HfCdO$_{3}$ (Pnma) / DFT-r2SCAN / density 9.05 g/cm³ / energy relative to competing phases 18 meV/atom / E$_{coh}$ 5.96 eV atom⁻¹
Hf$_{8}$Cr$_{8}$Ag$_{7}$LiS$_{32}$ (Fmm2) / DFT-r2SCAN / density 5.31 g/cm³ / energy relative to competing phases 4 meV/atom / E$_{coh}$ 4.72 eV atom⁻¹
SrI2-type CaCl$_{2}$ / DFT-r2SCAN / density 2.45 g/cm³ / energy relative to competing phases 6 meV/atom / E$_{coh}$ 4.29 eV atom⁻¹ [experiment: CaCl2 (Pnnm): cohesive energy 4.23 eV per atom; CaCl2 (orthorhombic, Pnnm): density 2.22 g/cm³]
Lu$_{2}$SrO$_{4}$ (Cmcm) / DFT-r2SCAN / density 8.45 g/cm³ / energy relative to competing phases 33 meV/atom / E$_{coh}$ 6.72 eV atom⁻¹
PdTi$_{3}$ (Pm$\bar{3}$n) / DFT-r2SCAN / density 6.43 g/cm³ / energy relative to competing phases -3 meV/atom / E$_{coh}$ 4.88 eV atom⁻¹ / total density of states (TDOS) at E$_{F}$ 0.86 per eV per atom
SnGaLa (P3m1) / r2SCAN+rVV10 / density 6.79 g/cm³ / energy relative to competing phases -21 meV/atom / E$_{coh}$ 4.41 eV atom⁻¹ / total density of states (TDOS) at E$_{F}$ 0.04 per eV per atom
CrFeMgO$_{4}$ (Imma) / r2SCAN+U / density 4.39 g/cm³ / energy relative to competing phases 21 meV/atom
Ta$_{2}$CuS$_{4}$ (Pmc2$_{1}$) / DFT-r2SCAN / density 7.24 g/cm³ / energy relative to competing phases -1 meV/atom / E$_{coh}$ 5.61 eV atom⁻¹ / total density of states (TDOS) at E$_{F}$ 0.30 per eV per atom
NaRuAs (P4/nmm) / DFT-r2SCAN / density 5.80 g/cm³ / energy relative to competing phases -71 meV/atom / E$_{coh}$ 3.92 eV atom⁻¹ / total density of states (TDOS) at E$_{F}$ 0.26 per eV per atom
GeSi7 (P-43m) / r2SCAN+rVV10 / density 2.75 g/cm³ / energy relative to competing phases 4 meV/atom / E$_{coh}$ 4.72 eV atom⁻¹
Magnéli phase W$_{10}$O$_{29}$ / DFT-r2SCAN / density 7.10 g/cm³ / energy relative to competing phases 4 meV/atom / E$_{coh}$ 6.46 eV atom⁻¹ / total density of states (TDOS) at E$_{F}$ 0.10 per eV per atom [experiment: density 7.16 g/cm³ (β, theoretical (X-ray) density)]
RuSr$_{3}$NaO$_{6}$ (R$\bar{3}$c) / DFT-r2SCAN / density 5.21 g/cm³ / energy relative to competing phases -86 meV/atom / E$_{coh}$ 5.13 eV atom⁻¹
AgSb$_{3}$ (R$\bar{3}$m) / r2SCAN+rVV10 / density 7.59 g/cm³ / energy relative to competing phases 110 meV/atom / E$_{coh}$ 2.78 eV atom⁻¹ / total density of states (TDOS) at E$_{F}$ 0.48 per eV per atom
Zn$_{2}$CuBa (Cmcm) / DFT-r2SCAN / density 6.07 g/cm³ / energy relative to competing phases -4 meV/atom / E$_{coh}$ 2.41 eV atom⁻¹ / total density of states (TDOS) at E$_{F}$ 0.42 per eV per atom
CuTaGe$_{2}$ (P4/nmm) / DFT-r2SCAN / density 10.74 g/cm³ / energy relative to competing phases 24 meV/atom / E$_{coh}$ 5.04 eV atom⁻¹ / total density of states (TDOS) at E$_{F}$ 0.23 per eV per atom
ZnC$_{6}$O$_{8}$N$_{2}$·2H$_{2}$O (C2/c) / r2SCAN+rVV10 / density 2.48 g/cm³ / energy relative to competing phases 449 meV/atom / E$_{coh}$ 4.81 eV atom⁻¹
Nb$_{7}$TaTi$_{8}$La$_{8}$Ba$_{12}$O$_{60}$ (P3m1) / DFT-r2SCAN / density 6.36 g/cm³ / energy relative to competing phases 29 meV/atom / E$_{coh}$ 6.69 eV atom⁻¹
AuCu$_{2}$Y$_{4}$Sb$_{8}$ (I$\bar{4}$2m) / r2SCAN+rVV10 / density 7.59 g/cm³ / energy relative to competing phases 33 meV/atom / E$_{coh}$ 4.20 eV atom⁻¹ / total density of states (TDOS) at E$_{F}$ 0.28 per eV per atom
ScLuN$_{2}$ (R$\bar{3}$m) / DFT-r2SCAN / density 8.35 g/cm³ / energy relative to competing phases 22 meV/atom / E$_{coh}$ 6.59 eV atom⁻¹
Ga$_{3}$SiCN$_{3}$ (Pm) / DFT-r2SCAN / density 5.47 g/cm³ / energy relative to competing phases 58 meV/atom / E$_{coh}$ 4.97 eV atom⁻¹
AlZnPt$_{2}$ (Fm$\bar{3}$m) / DFT-r2SCAN / density 14.05 g/cm³ / energy relative to competing phases 69 meV/atom / E$_{coh}$ 4.91 eV atom⁻¹ / total density of states (TDOS) at E$_{F}$ 0.38 per eV per atom
TiHSe (P$\bar{6}$m2) / r2SCAN+rVV10 / density 5.79 g/cm³ / E$_{coh}$ 4.14 eV atom⁻¹ / total density of states (TDOS) at E$_{F}$ 0.561 per eV per atom
PrAl22O34 (P1) / DFT-r2SCAN / density 3.47 g/cm³ / energy relative to competing phases 57 meV/atom
Al$_{8}$PdSi$_{7}$O$_{28}$ (P1) / DFT-r2SCAN / density 3.38 g/cm³ / E$_{coh}$ 6.18 eV atom⁻¹